DFT results

CuAu₂O₄ (I4₁/a)
functional: r2SCAN+U+rVV10
largest atomic magnetic moment: 0.67 μB
J_s: 0.14 T
energy by which FM order is favored over the best competing order: 1 meV per magnetic atom

CrNbMo2O10 (Pmc21)
functional: r2SCAN+U
free energy of adsorption ΔG_ads of OH: 1.15 eV
η_OER: 0.51 V
ΔG_O* − ΔG_OH*: 1.09 eV